Simulation summary

formula  system  method  remark  shortest H–Ti distance between the molecule and the surface (H in the molecule, Ti in the surface) [Å]  h(Ru) of the precursor above the uppermost heavy atom of the unperturbed layer [Å]  net Bader charge of the adsorbed molecule [e]
clean TiN(100) surface  (benzene)(1,3-cyclohexadiene)ruthenium adsorbed on a full inhibitor layer of bis(dimethylamino)dimethylsilane (bound by SiMe2(NMe2)2 → SiC4H12N* + C2H6N*; 1.1 per nm²), 1.78 nm² of surface per supercell  r2SCAN+rVV10  its electronic state is in doubt  2.81  2.8  -0.03